Calculated properties

As3 B3 Li24 O32 P8 (P321)
functional: r²SCAN+rVV10
energy of formation: -2.32 eV/atom

S4 Si1 Sr2 (Fddd)
functional: r²SCAN+rVV10
energy of formation: -1.77 eV/atom

Bi2 Hf5 Ir1 (I4/mcm)
functional: r²SCAN+rVV10
energy of formation: -0.44 eV/atom

Ce1 O16 Zr7 (P-4m2)
functional: r2SCAN
energy of formation: -3.66 eV/atom

Ge1 Te4 Y1 (P4/nmm)
functional: optB86b-vdW
energy of formation: -0.66 eV/atom

Ge1 Li1 Mg4 Pd4 Sb3 (R3m)
functional: r²SCAN+rVV10
energy of formation: -0.61 eV/atom

rock-salt ScAs (Fm-3m), NSP calculation
functional: r2SCAN
energy of formation: -1.59 eV/atom
experimental value: ScAs (NaCl structure, Fm-3m): formation enthalpy -65.2 kcal/mol

Ba1 Cu1 H1 P1 (P4/nmm)
functional: r²SCAN+rVV10
energy of formation: -0.64 eV/atom